Simulation summary

compound & system & functional & remark & ΔE for O transfer (film → electrode) [eV] \\
\hline
polar Pca2_1 Hf0.5Zr0.5O2(001) slab between the (110) faces of two palladium electrodes shorted together & 8 cation planes thick, ordered alloy, fcc Pd strained to fit the film, abrupt single-domain model, polarization counted from cubic fluorite, polarized from bottom to top, with one O moved from the film's outermost layer into the electrode at the top interface, one per 79 Å², neutral cell & PBEsol with a finer k-mesh on r2SCAN+rVV10 geometries & the same calculation in r2SCAN+rVV10 missed its lab check; an electrode reconstructed; the defect may be spread over several sites & 3.41 \\
(001)-oriented polar orthorhombic ZrO2 (space group Pca2_1) between short-circuited oxygen-terminated IrO2(100) electrodes & 8 cation planes thick, rutile IrO2 strained to fit the film, single domain, polarization counted from cubic fluorite, polarized from bottom to top, with one O moved from the film's outermost layer into the electrode at the bottom interface, one per 80 Å², neutral cell & spin-polarized r2SCAN+rVV10 on geometries relaxed without spin & the same calculation in r2SCAN+rVV10 missed its lab check; an electrode reconstructed; the film didn't stay uniform, so its phase and any polarization are only the starting ones & 5.84 \\
ferroelectric orthorhombic (Pca2_1) HfO2(001) sandwiched between short-circuited Si-terminated WSi2(001) electrodes & 8 cation planes thick, tetragonal WSi2 strained to fit the film, abrupt single-domain model, polarization counted from cubic fluorite, polarized from bottom to top, with one O moved from the film's outermost layer into the electrode at the top interface, one per 52 Å², neutral cell & RPBE on r2SCAN+rVV10 geometries & the same calculation in r2SCAN+rVV10 missed its lab check & 4.51 \\
a shorted capacitor of polar (Pca21) ZrO2 (001) between RhAl(110) electrodes & 8 cation planes thick, CsCl-type RhAl strained to fit the film, abrupt single-domain model, polarization counted from cubic fluorite, polarized from bottom to top, with one O moved from the film's outermost layer into the electrode at the top interface, one per 80 Å², neutral cell & RPBE on r2SCAN+rVV10 geometries & the same calculation in r2SCAN+rVV10 missed its lab check; an electrode reconstructed; the defect may be spread over several sites; includes a slide or shear of the stack & 2.82 \\